| compound | symmetry | case | method | Tc (anisotropic Eliashberg, r2SCAN, any SOC correction included) [K] |
|---|---|---|---|---|
| ScMoC2 | P63/mmc | spin-orbit: if heavy | anisotropic Eliashberg theory in r2SCAN | 48.9 |
| cubic Nb5Mo3 | Im-3m, cubic | spin-orbit: if heavy | anisotropic Eliashberg theory in r2SCAN | 1.0 |
| monoclinic In3S4 | C2/m, monoclinic | spin-orbit: if heavy | anisotropic Eliashberg theory in r2SCAN | 3.0 |
| Ti4CP3 | P-3m1 | spin-orbit: if heavy | anisotropic Eliashberg theory in r2SCAN | 0.0 |
| orthorhombic LiC5 | Cmmm, orthorhombic | spin-orbit: if heavy | anisotropic Eliashberg theory in r2SCAN | 2.0 |
| cubic Zr3Al3C | Fd-3m, cubic | - | anisotropic Eliashberg theory in r2SCAN | 5.4 |
| monoclinic Sr4CdSi7 | C2, monoclinic | - | anisotropic Eliashberg theory in r2SCAN | 0.7 |
| monoclinic Nb2Mo2C3 | C2/m, monoclinic | spin-orbit: if heavy | anisotropic Eliashberg theory in r2SCAN | 9.4 |
| hexagonal LiMg2Nb3B12 | P6/mmm, hexagonal | spin-orbit: if heavy | anisotropic Eliashberg theory in r2SCAN | 0.3 |